r2SCAN run on CuMn2O3 in No. 71 finished: magnetic moment = 0.0 μB per atom